{"compound": "LiTl2GaI4", "space_group": "P2/m, No. 10", "method": "r2SCAN+rVV10", "mean Bader charge on lithium atoms [e]": 0.92, "mean Bader charge on thallium atoms [e]": 0.57, "mean Bader charge on gallium atoms [e]": 0.55, "mean Bader charge on iodine atoms [e]": -0.65}